Calculated properties

At the transition-state theory on optB88-vdW//r2SCAN+rVV10 level, the reaction O-H* + MoO2Cl2 → O-MoO2Cl* + HCl at a full inhibitor layer of aniline (bound by aniline + OH* → C6H6N* + H2O; 3.4 per nm²), less one molecule per cell, on amorphous SiO2 with 4.1 OH per nm² (1.45 nm² cell, gas at 10 Pa) (remark: not checked against measurements; one patch of a glass that a learned potential made; the slab has a lower form; with estimated vibrations) shows a log10 of the site-normalized net reaction rate in s⁻¹ at 250 °C, with competing channels neglected of -2.6, a log10 of the site-normalized net reaction rate in s⁻¹ at 400 °C, with competing channels neglected of -2.1 and a log10 of the site-normalized net reaction rate in s⁻¹ at 550 °C, with competing channels neglected of -1.7. At the r2SCAN level, a Ga atom (bonded to 4 O; 3.15 Å from the defect) at interstitial H (charge +1; as a hydroxyl; nearest metals Ga at 2.4 Å, Ga at 2.5 Å, Zn at 2.9 Å, Zn at 3.1 Å and Ga at 3.2 Å) in amorphous InGaZnO₄ with a low mass density of 5.24 g cm⁻³ (remark: not checked against measurements; a learned potential made the glass; without the cell's charged background, about 0.2 eV higher per unit of positive charge; with the core hole its sign may differ) shows an initial-state contribution to the Ga 1s binding energy shift from the average over Ga atoms in the defect-free film of -0.12 eV and a Ga 1s binding energy shift in the initial-state approximation, relative to the same atom without the defect of -0.10 eV.